Calculated properties

| Formula | Symmetry | System | experimental value | Method | Result |
|---|---|---|---|---|---|
| monoclinic Pt2SnHfSe8 | P2/m, no. 10 | (001) biaxial strain, ε = -0.75% | - | HSE06 hybrid DFT | calculated minimum direct band gap 1.488 eV |
| tetragonal Mg2GeO4 | I-42d, no. 122 | - | Mg2GeO4 (spinel, Fd-3m): optical gap 5.1 eV (film, spectroscopic ellipsometry) | HSE06 hybrid DFT | calculated minimum direct band gap 5.168 eV |
| orthorhombic Al3InP3As | Pmm2, no. 25 | - | - | GW (G₀W₀@PBE) | calculated minimum direct band gap 2.146 eV |
| triclinic C9H7N3OSe | P-1, no. 2 | - | - | HSE06+D3 | calculated minimum direct band gap 3.057 eV |
| monoclinic Al2Ga4AsSb5 | C2, no. 5 | (001) biaxial strain, ε = -1% | - | TASK | calculated minimum direct band gap 1.401 eV |
| monoclinic K2Se5 | C2/m, no. 12 | at 4 GPa | - | HSE06 hybrid DFT | calculated minimum direct band gap 1.666 eV; directionally averaged hole effective mass (harmonic mean) 0.363 m0 |
| kappa-Al2O3 | - | - | Al2O3 (sapphire, R-3c): band gap 8.86 eV (perpendicular orientation) | TASK | calculated minimum direct band gap 7.622 eV |
| tetragonal WRbCsO4 | I-4, no. 82 | in the CsRbOsO4 lattice | - | HSE06 hybrid DFT | calculated minimum direct band gap 5.926 eV |
| hexagonal AgCaAs | P6_3mc, no. 186 | - | - | N12-SX | calculated minimum direct band gap 0.420 eV |
| Ruddlesden-Popper ZrBa2O4 | - | strained +3% in shear between [001] and [100] | - | DD-RSH-CAM | calculated minimum direct band gap 6.059 eV |
| monoclinic BiLuO4 | P2_1/c, no. 14 | - | - | r2SCAN+D3(BJ) | calculated minimum direct band gap 1.185 eV |
| rhombohedral Sn7SSe5Te | R3m, no. 160 | in the Pb7SSe5Te lattice | - | TASK | calculated minimum direct band gap 0.745 eV |
| rhombohedral PbInTlCaBr6 | R3, no. 146 | - | - | HSE06 hybrid DFT | calculated minimum direct band gap 3.936 eV; directionally averaged hole effective mass (harmonic mean) 4.932 m0 |
| C6H2Cl2O4 | P21/c | - | - | DSH | calculated minimum direct band gap 3.334 eV |
| rhombohedral NbSeSH | R3m, no. 160 | -4.5% [11-20] uniaxial strain | - | r2SCAN meta-GGA | calculated minimum direct band gap 2.449 eV |
| tetragonal Ba6SiGeO2 | I-42m, no. 121 | - | - | HSE12s | calculated minimum direct band gap 0.266 eV |